- NbMnPd6 in P4/mmm: MACE-MPA-0 (machine-learned potential) G$_{Hill}$ 86.14 GPa, Young's modulus E in the Hill approximation 222.6 GPa, elastic constant C$_{11}$ 306.0 GPa, elastic constant C$_{12}$ 91.02 GPa, elastic constant C$_{13}$ 137.4 GPa, elastic constant C$_{33}$ 263.8 GPa
- barium metaphosphate (BaP$_{2}$O$_{6}$) in C2/c: SevenNet-0 (machine-learned potential) G$_{Hill}$ 34.82 GPa, Young's modulus E in the Hill approximation 87.77 GPa, Poisson's ratio ν$_{H}$ in the Hill approximation 0.260, polycrystalline longitudinal sound velocity 5.105 km s⁻¹, v$_{t}$ (polycrystal) 2.906 km s⁻¹, Debye characteristic temperature from elastic data 406.8 K